First-principles data

Q: What does r²SCAN give for Ti3Nb2Cr2 [C2/m]?
A: The atomic volume is 15.5 A^3/atom.

Task: estimate the PET-MAD-S 1.6 (machine-learned potential) result for CsRbCu2F6 [I422] (at p = 4 GPa).
Answer: atomic volume 14.0 A^3/atom

Task: estimate the CHGNet 0.3.0 (machine-learned potential) result for Ba2PbUO6 [Fm-3m].
Answer: atomic volume 18.4 A^3/atom

Task: estimate the vdW-DF-cx result for tetragonal CHN (at p = 0.5 GPa).
Answer: atomic volume 12.5 A^3/atom

Q: What does LDA give for Sc4Sb2BiP [P-3m1]?
A: The atomic volume is 22.6 A^3/atom.

Task: estimate the PET-OMat-S+D3(BJ) (machine-learned potential) result for thiourea (CH4N2S) phase VI [Pnma] (at p = 6 GPa).
Answer: atomic volume 8.2 A^3/atom

Q: What does GGA-PBEsol give for Ti6CoPd [Pm-3]?
A: The atomic volume is 14.9 A^3/atom.

Q: What does optB86b-vdW give for Sr2HfNbSe6 [P4/mmm]?
A: The atomic volume is 27.0 A^3/atom.